Calculated properties

crystal & symmetry & case & theory & remark & result \\
\hline
gas-phase NH3 activation by Ir(CH2CHCH2)(CO)2 through oxidative addition to yield IrH(CH2CHCH2)(NH2)(CO)2 & - & - & ωB97M-V//ωB97X-D3(BJ) & this method missed its lab check on activation energies & ΔH‡ (298 K, singlet path, vs. separated reactants) 136.7 kJ mol⁻¹ \\
atomic O adsorbed on 4H-SiC(0001), with one OH on each top Si atom & - & areal density of adsorbates: 1.02 nm⁻² & r²SCAN+rVV10 & an idealized termination; at best metastable, as a reacted form is lower in r2SCAN+rVV10 & nearest adsorbate O–surface O bond distance 1.47 Å; shortest donor-H-to-acceptor distance in O-H···O hydrogen bonds from the surface 1.53 Å \\
bare W(110) & - & H2O adsorbed on a full inhibitor layer of (dimethylamino)trimethylsilane (bound by SiMe3(NMe2) → SiC5H14N* + ½ H2; 2.0 per nm²), 1.48 nm² cell & r²SCAN+rVV10 & - & dipole moment change per cell upon adsorption (positive end outward = positive) -0.08 e Å; Φ(with adsorbate) − Φ(without adsorbate) 0.10 eV; zero-point energy correction to the adsorption energy 0.07 eV; adsorption entropy ΔS_ads at 250 °C and 1 bar, harmonic approximation -130 J/(mol K) \\
rhombohedral BaTiO3 & R3m & H on O's site & r2SCAN & - & Bader charge of the H atom in charge state +1 -0.65 e \\
amorphous Al2O3 with 7.2 OH per nm² & - & reaction C5H7O2* + H2 → Hacac + H* at a full inhibitor layer of acetylacetone (enol) (bound by Hacac + OH* → C5H7O2* + H2O; 3.6 per nm²), 1.11 nm² cell, gas at 10 Pa & transition-state theory on ωB97M-V//r²SCAN+rVV10 & r2SCAN+rVV10 missed its lab check on layers' densities and losses; one patch of a glass that a learned potential made; the slab has a lower form & Arrhenius activation energy referenced to the adsorbed state at 250 °C 1.84 eV; log10[k(250 °C)/s⁻¹] for the adsorbed precursor state reacting -6.5; log10 k_r (reverse reaction, k_r in s⁻¹) at 250 °C 12.2; log10 of the fraction of impinging molecules that react at 250 °C -19.5 \\
gaseous Mo(NtBu)2(NMe2)⁺ & - & cation of: bis(tert-butylimido)(dimethylamido)molybdenum & ωB97M-V//ωB97X-D3(BJ) & - & ground-state 2S + 1 value 1 \\
gaseous ZnH(OH) & - & name: hydrido(hydroxo)zinc & binary-encounter-Bethe (BEB) theory on Hartree-Fock orbitals with an ωB97M-V threshold & not checked against measurements & rate coefficient for ionization by electron impact (Maxwell–Boltzmann distribution, k_BT_e = 2 eV) 9.5e-17 m³/s; rate coefficient for ionization by electron impact (Maxwell–Boltzmann distribution, k_BT_e = 3 eV) 8.7e-16 m³/s; rate coefficient for ionization by electron impact (Maxwell–Boltzmann distribution, k_BT_e = 5 eV) 6e-15 m³/s; rate coefficient for ionization by electron impact (Maxwell–Boltzmann distribution, k_BT_e = 10 eV) 3.2e-14 m³/s \\
N2⁺ + AgCl + 2e⁻ fragmentation channel of gas-phase AgCl(N2) under electron impact & - & - & B2GP-PLYP-D3(BJ)//ωB97X-D3(BJ) & not checked against measurements & minimum energy thermochemically required for the reaction at 0 K 16.14 eV \\
reactant complex of the gas-phase reaction Hf(CH3)2Cp2 + Si(OH)(OSiH3)3 → Hf(CH3)Cp2(OH) + Si(CH3)(OSiH3)3 & - & singlet; second reactant: a molecular model of a lone silanol; surface modeled: silica & PW6B95-D3(BJ)//ωB97X-D3(BJ) & not checked against measurements & relative enthalpy ΔH at 298 K (isolated reactants taken as zero) -33.4 kJ mol⁻¹ \\
unmodified α-MoO3(010) surface & - & ligand transfer O* + COCl2 → O-COCl* + Cl*, which hands Cl to a top Mo atom (originally bonded to 6 O), surface unit cell of 1.29 nm² & r²SCAN+rVV10 & the slab may be too thin & new Cl–Mo bond length in the product 2.38 Å; new C–O bond length in the product 1.33 Å \\
interstitial O in amorphous InGaZnO4 (cooled at 270 K/ps) & - & at a site where it rests at charge 0 as a peroxide ion, with O bonded to Ga at 1.98 Å, Ga at 2.12 Å, and O bonded to In at 2.09 Å, In at 2.22 Å, Fermi level at the conduction band minimum, against ½O2 & HSE06 & a learned potential made the glass; not checked against measurements, and a related check on crystals missed; one site in one model & E_form, charge state 0 0.87 eV; E_form, charge state -2 -1.64 eV \\
bare molybdenum(110) & - & reaction AlMe2(OiPr) → AlMe(OiPr)* + Me* (AlMe2(OiPr) = isopropoxodimethylaluminium), 1.12 nm² supercell, gas pressure 10 Pa & transition-state theory on optB88-vdW//r²SCAN+rVV10 & r2SCAN+rVV10 missed its lab check on sticking probabilities; a higher saddle may lie on the way & log10 of the net rate per site in s⁻¹ at 150 °C, for this reaction in the absence of competing ones 4.4; log10 of the net rate per site in s⁻¹ at 250 °C, for this reaction in the absence of competing ones 4.2; log10 of the net rate per site in s⁻¹ at 350 °C, for this reaction in the absence of competing ones 3.7; log10 of the net rate per site in s⁻¹ at 450 °C, for this reaction in the absence of competing ones 3.3 \\
the gas-phase reaction WF6 + Si(NH2)(OSiH3)3 → W(NHSi(OSiH3)3)F5 + HF & - & second reactant: a molecular model of an amino group on oxide; surface modeled: silicon oxynitride & ωB97M-V//ωB97X-D3(BJ) & - & κ_Eck at 100 °C for the highest-lying TS 1; κ_Eck at 200 °C for the highest-lying TS 1; κ_Eck at 300 °C for the highest-lying TS 1; κ_Eck at 400 °C for the highest-lying TS 1 \\
YRhSi & Pnma & r2SCAN structure, axes b < a < c & LAK + Boltzmann transport with a constant relaxation time & the same calculation in r2SCAN missed its lab check on Hall coefficients for a constant mean free path & ordinary R_H at 295 K (H ∥ a, low-field limit, negative if electron-like) 1.67 ×10⁻¹⁰ m³/C; ordinary Hall coefficient R_0 at 295 K in a weak field parallel to b (negative for electron-like carriers) 2.14 ×10⁻¹⁰ m³/C; weak-field ordinary Hall constant at 295 K for a c-axis field (positive if hole-like) -3.37 ×10⁻¹⁰ m³/C; ordinary Hall coefficient R_0 in the weak-field limit at 295 K, averaged over directions (negative for electron-like carriers) 0.148 ×10⁻¹⁰ m³/C \\
amorphous InGaO_x (In/Ga = 1/5) & - & Ga atom (with a share of the trapped electrons; neighbours O at 1.91, 1.94, 2.05 and 2.14 Å; nearest metal In at 2.64 Å; 1.76 Å from the defect) at an O vacancy (charge 0; the missing O was bonded to 1 In and 2 Ga; nearest metals In at 1.5 Å, Ga at 1.8 Å, Ga at 2.5 Å, Ga at 3.4 Å and Ga at 3.7 Å) & LAK on r²SCAN geometries & such values missed their lab check; a learned potential made the glass & ⁷¹Ga QCC (C_Q) 23.6 MHz; quadrupolar asymmetry parameter η_Q 0.50 \\
unsupported 6-cation-layer HfO2 (101) slab cleaved from the tetragonal P42/nmc phase & - & indexed using lattice parameters 3.6, 3.6 and 5.2 Å, nothing adsorbed, 1 Ba-for-Hf substitution(s) with 1 O vacancy per 45 Å² cell, dopants at the film center & PBEsol on r²SCAN+rVV10 geometries & not checked against measurements; includes the doped film's leaving its phase & solution energy (taking up rock-salt BaO and giving off monoclinic HfO2) 0.005 eV per Ba; magnitude of the change in the vacuum-level step ΔE_vac due to doping 0.11 eV \\